{"compound": "alpha-NiMoO4", "space_group": "C2/m", "system": "+0.8% biaxial strain in the (100) plane", "method": "hybrid DFT (HSE06)", "remark": "doubtful", "average electron effective mass [mₑ]": 1.57}
{"compound": "C20H12Cl2N4O4", "space_group": "Cc, no. 9", "method": "rVV10", "remark": "doubtful", "average electron effective mass [mₑ]": 7.62}
{"compound": "Cs4Ag2PAs", "space_group": "Amm2, no. 38", "method": "DFT (LDA)", "average electron effective mass [mₑ]": 0.30}
{"compound": "In6Te2Se3S", "space_group": "P3m1, no. 156", "method": "r2SCAN+D3(BJ)", "average electron effective mass [mₑ]": 0.12}
{"compound": "C17H22B10", "space_group": "P-1, no. 2", "system": "pressurized to 6 GPa", "method": "HSE06+D3(BJ)", "average electron effective mass [mₑ]": 2.28}
{"compound": "B-Ta2O5", "space_group": "C2/c, no. 15", "system": "-4.5% uniaxial deformation along [100], cell otherwise fixed", "method": "DFT (PBEsol)", "average electron effective mass [mₑ]": 1.18}
{"compound": "InAl2P2Sb", "space_group": "Imm2", "method": "DFT (r2SCAN)", "average electron effective mass [mₑ]": 0.18}
{"compound": "scheelite-type CaMoO4", "space_group": "I41/a", "method": "BEEF-vdW", "average electron effective mass [mₑ]": 2.60}
{"compound": "S", "space_group": "Pnnm, no. 58", "system": "pressurized to 1.5 GPa", "method": "r2SCAN+D3(BJ)", "average electron effective mass [mₑ]": 0.56}
{"compound": "Zn2Pb2SSe3", "space_group": "P3m1, no. 156", "method": "SOGGA11", "average electron effective mass [mₑ]": 0.33}
{"compound": "Mg3TeSe2", "space_group": "Immm", "method": "MS0", "remark": "doubtful", "average electron effective mass [mₑ]": 0.27}
{"compound": "YBiO4", "space_group": "I41/amd, no. 141", "system": "(001) plane strained biaxially by -1.6%", "method": "DFT (PBEsol)", "average electron effective mass [mₑ]": 0.23}